Calculated properties

| Crystal | System | Method | Remark | Quadrupole coupling C_Q of ¹⁷O [MHz] |
|---|---|---|---|---|
| amorphous InGaZnO4 | O atom (bonded to 1 Ga and 2 Zn; 3.32 Å from the defect) at an O vacancy holding one H (charge +1; as H on metal; the missing O was bonded to 1 In, 2 Ga and 1 Zn; nearest metals Ga at 1.8 Å, Zn at 2.1 Å, In at 2.3 Å, Ga at 2.3 Å and Ga at 3.4 Å) | HSE06 on r2SCAN geometries | such values missed their lab check; a learned potential made the glass | -4.53 |